Rb2NaCoF6 (Immm); r²SCAN+U; mean spins with what they induce (Co) 4 μB
PbOsF6 (P-1, no. 2); r2SCAN; mean spins with what they induce (Os) 2 μB
LiCuMnO4 (Imma, no. 74); r2SCAN; mean spins with what they induce (Cu) 1.9 μB; mean spins with what they induce (Mn) 2.91 μB
TlRu(SO4)2 (R-3); r2SCAN; mean spins with what they induce (Ru) 1 μB
manganese metatitanate (MnTiO3) (C2/m, no. 12); r²SCAN+U; mean spins with what they induce (Mn) 5 μB
quadruple perovskite HoCu3Mn4O12; r2SCAN; mean spins with what they induce (Mn) 2.49 μB
CuZnRuO4 (Imma, no. 74); r2SCAN; mean spins with what they induce (Cu) 0.85 μB; mean spins with what they induce (Ru) 1.91 μB
CsBiCo2Cl8 (R-3, no. 148); r²SCAN+U+rVV10; mean spins with what they induce (Co) 3 μB
TlBeCrTe3 (P21/m); r²SCAN+rVV10; mean spins with what they induce (Cr) 3 μB
Sr2CoO2Br2 (I4/mmm, no. 139); r2SCAN; mean spins with what they induce (Co) 2.85 μB
Li2CuBr4 (C2/m, no. 12); r²SCAN+U; mean spins with what they induce (Cu) 1 μB
MoPt12Ga3 (P4/mmm); r2SCAN; mean spins with what they induce (Mo) 0.64 μB